{"formula": "orthorhombic FeGaGe", "sg": "Fddd", "xc": "DFT-r2SCAN", "net spin moment [μB per atom]": 0.6}